First-principles data

## alpha-quartz silicon(IV) oxide (space group P3_221, #154), N interstitial defect, spin magnetic moments of 0 and 1 μB in charge states +1 and 0, respectively
r2SCAN results
remark: from an extrapolated curve; such barriers missed their lab check, and real ones can be far lower
classical capture barrier from the configuration-coordinate curves (electron capture at charge +1): 2.38 eV

## indium gallium zinc oxide (space group P2/m, #10), Ga-site Co, cation-ordered structure, total magnetic moment 3 μB for q = +1 and 4 μB for q = 0
HISS results
remark: the spin is unsure; a lower electronic state was found; such values missed their lab check
emission width at 0 K (electron capture at charge +1): 0.60 eV